First-principles data

Q: What does DFT-r2SCAN give for Y7Co6Sn23 [P-3m1]?
A: The occupation n_5p per Sn atom is 2.6 and the Sn 5p-band center vs. E_F (occupied states) is -3.22 eV.

Q: What does DFT-r2SCAN give for HfNb2C3 [Immm]?
A: The occupation n_5d per Hf atom is 2.8, the occupation n_4d per Nb atom is 3.8, the occupation n_2p per C atom is 3.3 and the C 2p-band center vs. E_F (occupied states) is -4.15 eV.

Q: What does r2SCAN+rVV10 give for Na2Sr3Cl8 [C2/m]?
A: The occupation n_3p per Cl atom is 5.8 and the band center ε_3p − E_VBM of occupied Cl states is -0.87 eV.

Q: What does DFT-r2SCAN give for CaMg3GeN4 [I41/a]?
A: The occupation n_4s per Ge atom is 1.0, the band center ε_4s − E_VBM of occupied Ge states is -10.39 eV, the occupation n_4p per Ge atom is 1.2, the band center ε_4p − E_VBM of occupied Ge states is -3.51 eV, the occupation n_2p per N atom is 4.8 and the band center ε_2p − E_VBM of occupied N states is -1.74 eV.